Simulation summary

At the r²SCAN+rVV10 level, LiH2AsO4 (Fdd2) shows a calculated VBM–CBM gap of 4.46 eV.
According to r2SCAN, PdBeSi₃ (No. 156) has an enthalpy of formation of -0.01 eV/atom.